Calculated properties

TM gives a (11-20)-oriented surface of AlBa3N3 in P6_3/m, hexagonal (film thickness 8.0 Å) (remark: doubtful: it includes the strain energy of another functional's geometry) a surface energy of 0.95 J/m2.